{"compound": "Fe3Co3Cu4", "space_group": "P3m1", "system": "on the lattice of Fe3Co3Pd4", "method": "HSE12s", "density of states within about 0.2 eV of the Fermi energy [states/eV per atom]": 0.311, "spin polarization P close to the Fermi level [%]": -30.35, "highest spin moment of any atom [Bohr magnetons]": 3.426}
{"compound": "Mo2NiCuAl4", "space_group": "Amm2", "method": "r²SCAN", "density of states within about 0.2 eV of the Fermi energy [states/eV per atom]": 0.560}
{"compound": "Ba2RuCdO6", "space_group": "Fm-3m", "system": "on the lattice of Ba2RuZnO6", "method": "r²SCAN", "density of states within about 0.2 eV of the Fermi energy [states/eV per atom]": 0.509, "spin polarization P close to the Fermi level [%]": 100, "highest spin moment of any atom [Bohr magnetons]": 1.163}
{"compound": "Y2Co5As2", "space_group": "P4/mmm", "method": "LDA", "density of states within about 0.2 eV of the Fermi energy [states/eV per atom]": 0.793, "spin polarization P close to the Fermi level [%]": -28.89, "Hill-averaged shear modulus G_H [GPa]": 69.78, "Young's modulus E in the Hill approximation [GPa]": 181.2, "elastic stiffness constant C11 [GPa]": 248.9, "elastic stiffness constant C12 [GPa]": 77.78}